With RPBE//rev-vdW-DF2, we obtain for CHNH adsorbed at the Ru/Si-terminated (110) face of CsCl-type RuSi (remark: the same calculation in rev-vdW-DF2 missed its lab check) a formation energy (against CH4(g), NH3(g) and H2(g)) of 2.28 eV.
With r2SCAN, we obtain for a Ga atom (with a share of the trapped electrons; neighbours O at 1.88, 1.89 and 1.96 Å; nearest metal Zn at 2.46 Å; 2.29 Å from the defect) at interstitial H (charge -1; as a hydroxyl; nearest metals Ga at 2.3 Å, Zn at 2.3 Å, Zn at 2.4 Å, Zn at 2.6 Å and Zn at 2.7 Å) in amorphous Ga-Zn oxide (Ga:Zn = 1:2) (remark: a learned potential made the glass; metals trap two of the electrons, and in HSE06 such forms are almost never as stable as charge +1; includes a lasting rearrangement of the glass) a gain of s electrons in the atom's sphere (relative to the same atom without the defect) of 0.12.
Calculations on the reaction Co(tmeda)* → Co(CH3N(CH3)CH2CHN(CH3)CH3)* + H* on Co(0001) (tmeda: tetramethylethylenediamine) with harmonic transition-state theory on optB88-vdW//rev-vdW-DF2 (remark: the same calculation in rev-vdW-DF2 missed its lab check on barriers; the barrier may be too low, as DFT didn't follow the whole path) yield a log10 of the forward rate constant in s⁻¹ (200 °C) of -1.1, a log10 of the forward rate constant in s⁻¹ (300 °C) of 1.4, a log10 of the forward rate constant in s⁻¹ (400 °C) of 3.2 and a log10 of the backward rate constant in s⁻¹ (300 °C, per site at unit coverages) of 5.5.
With rev-vdW-DF2//r2SCAN+rVV10, we obtain for an inhibitor layer of trimethoxy(propyl)silane (bound by Si(nPr)(OMe)3 → SiC5H13O2* + CH3O*) on pristine C54-TiSi2(001) (1.57 nm² supercell) (remark: r2SCAN+rVV10 missed its lab check on layers' densities and losses; sensitive to the site; the slab has a lower form) a saturation coverage (until sites run out or further molecules gain over 0.5 eV less than the first) of 1.3 molecules per nm².
With rev-vdW-DF2, we obtain for CH3NCCH(ads) on Ru(10-11) a net Bader charge on the adsorbate of -0.79 e, a work function change on adsorption (one adsorbate per 0.93 nm²) of -0.84 eV and a highest harmonic wavenumber of the adsorbate of 3044 cm-1.
With ωB97M-V/SMD//B3LYP-D4 with 12 explicit outer waters and a learned potential's vibrations, we obtain for the aqueous conversion of [VO(C6H7O7)(OH)(H2O)]⁺ (octahedral, singlet, ligand bound by 1 alcohol O and 2 carboxyl O, protonated at carboxyl O ×3) to [VO(C6H7O7)(OH)(H2O)2]⁺ (octahedral, singlet, ligand bound by 1 alcohol O and 1 carboxyl O, protonated at carboxyl O ×3) (balanced by liquid water; ligand, in any protonation state: citrate) (remark: not checked against measurements; unsure by about 10 kJ/mol) a standard Gibbs energy change at 25 °C of 9.0 kJ/mol.
With r2SCAN+rVV10, we obtain for an F atom (bonded to Cl) of intact adsorbed ClF3 on hydroxylated monoclinic HfO2(-111) surface (2.3 terminal OH/nm², 2.3 bridging OH/nm²) (surface coverage 0.76 nm⁻²) (remark: partly dissociated, with a bond stretched by over 18%; at best metastable, as a reacted form is lower) a bond length F-Cl of 1.76 Å and a height above the adsorbate-free surface's top heavy atom of 2.3 Å.
Calculations on the oxygen adatom on the (111) face of rhodium with a pre-existing C5H5 adlayer of 1.3 rings per nm² (surface cell area 1.57 nm²) with r2SCAN+rVV10//rev-vdW-DF2 (remark: the same calculation in rev-vdW-DF2 missed its lab check on clean surfaces; the slab's lower magnetic state isn't used) yield a formation energy (against H2O(g) and H2(g)) of 0.17 eV.
With r2SCAN, we obtain for nitrogen substituting for oxygen in amorphous gallium zinc oxide with Ga:Zn = 2:1 (O site originally coordinated by three Ga atoms at 1.85, 1.90 and 1.90 Å) (remark: a learned potential made the glass; not checked against measurements, and a related check on crystals missed; a single hole may be bound too weakly; one site in one model) a transition level below conduction band (+1/0) of 1.18 eV, a transition level below conduction band (0/-1) of 1.38 eV, a transition level above valence band (+1/0) of 0.85 eV and a transition level above valence band (0/-1) of 0.66 eV.
Calculations on non-polar orthorhombic (Pbcn) HfO2 with V on 3.12% of the cation sites and N on 1.56% of the anion sites (stress-free, one quasi-random Hf31VO63N cell) with r2SCAN (remark: not checked against measurements) yield a shortest edge of the pseudocubic cell of 4.893 Å, a middle edge of the pseudocubic cell of 5.206 Å and a longest edge of the pseudocubic cell of 5.736 Å.
With LDA, we obtain for a 4-layer stack of InSe in AbbA BaaB AbbA BaaB stacking (anion positions in capital letters, lowest atomic plane first) (remark: not checked against measurements) a spacing between the facing atomic planes of layers 1 and 2 (from the bottom) of 2.955 Å, a spacing between the facing atomic planes of layers 2 and 3 (from the bottom) of 2.956 Å and a spacing between the facing atomic planes of layers 3 and 4 (from the bottom) of 2.955 Å.
With r2SCAN, we obtain for Al on Si's site next to interstitial F in 4H-SiC [P63mc] (4H polytype, charge 0, Cs symmetry) a bond length F-C (at the defect) of 1.454 Å, a bond length Al-F (at the defect) of 1.724 Å and a net spin moment of 0 μB.